## (101)-oriented alpha-cristobalite SiO$_2$ with 4.9 Q3 Si-OH surface sites per nm², band of the Si-O stretch of OH bonded to Al and Si (one mode per cell) at the reacting site after the step O-SiMe3* + AlMe3 → O-AlMe2* + SiMe4 (earlier: SiMe3(NMe2) binds at O-H and loses NMe2 as HNMe2), 1.6 nm² cell
rev-vdW-DF2 results
remark: the product may have lower forms
avg. bond length (stretching bonds): 1.697 Å

## zinc-blende GaP [F-43m], O on P's site next to a vacancy of Ga, charge -1, spin 1/2, about C1 symmetry, nucleus: Ga with 4 P at 2.34 to 2.38 Å, 2.34 Å from the atom with the most spin
r2SCAN on HSE06 geometries results
integrated spin magnetization in the atom's Voronoi volume: 0.004 electrons

## hexagonal 2H-MoSe$_2$ (P63/mmc) with Mo sites 4.17% occupied by Zr (6.7×10²⁰ dopants/cm³), bulk layered crystal, periodic array of neutral dopants, at the undoped r2SCAN+rVV10 lattice, no spin-orbit coupling
LAK on r2SCAN+rVV10 geometries results
remark: not checked against measurements
host-core-aligned shift of the valence band maximum (VBM) with doping: 0.121 eV
unfolded weight at the valence band edge E$_v$: 86 %
zirconium character of the valence band edge: 3.2 %
shift of the conduction band minimum on doping, referenced to the host atomic cores: 0.043 eV
Bloch spectral weight of the CB edge: 95 %
projection of the CBM state onto Zr: 0.3 %

## (0001)-oriented hexagonal La$_2$O$_3$ with a hydroxylated surface (OH coverage: 10.0 nm⁻²), band of the bend of OH bonded to three La (the highest in wavenumber of 3 such; one mode per cell) at the reacting site before the step O-HfCl3* + H2O → O-HfCl2(OH)* + HCl (earlier: HfCl4 binds at O-H and loses Cl as HCl), 1.2 nm² cell
rev-vdW-DF2 results
remark: such values missed their lab check in r2SCAN+rVV10; one of several forms of this termination
harmonic vibrational wavenumber ν̃: 679 cm⁻¹

## transition state for the gas-phase protolysis reaction BBr(OH)$_2$ + H$_2$O → B(OH)$_3$ + HBr, singlet path
ωB97X-D3(BJ) results
abs(ν$_{imag}$): 308 cm⁻¹
Hirshfeld partial charge summed over the first reactant's atoms: -0.26 e

## [Zn(C$_2$H$_6$O$_7$P$_2$)(H$_2$O)$_4$] (solvent: water), octahedral, singlet, ligand bound by 2 phosphoryl O, protonated at alcohol O and phosphoryl O ×2; ligand, in any protonation state: 1-hydroxyethane-1,1-diphosphonate
ωB97M-V/SMD//B3LYP-D4 with 12 explicit outer waters results
Σq_IAO(outer H2O): 0.14 e

## Zn-Sn co-doped wurtzite AlN with 4.17% Zn and 4.17% Sn on the cation sites, stress-free, one quasi-random Al44Zn2Sn2N48 cell, lowest unconstrained path found for polarization reversal in 48 formula units
HSE06 on r2SCAN+rVV10 geometries results
computed bandgap (at the transition state): 4.4 eV

## gaseous WCl5(NHMe), name: pentachloro(methylamido)tungsten
G0W0@ωB97X-D3(BJ)//ωB97X-D3(BJ) results
remark: not checked against measurements
ionisation energy of occupied level 7, counted from the highest, degenerate levels grouped: 12.9 eV
ionisation energy of occupied level 8, counted from the highest, degenerate levels grouped: 12.9 eV
ionisation energy of occupied level 9, counted from the highest, degenerate levels grouped: 13.3 eV
ionisation energy of occupied level 10, counted from the highest, degenerate levels grouped: 13.6 eV
ionisation energy of occupied level 11, counted from the highest, degenerate levels grouped: 14.0 eV
ionisation energy of occupied level 12, counted from the highest, degenerate levels grouped: 14.5 eV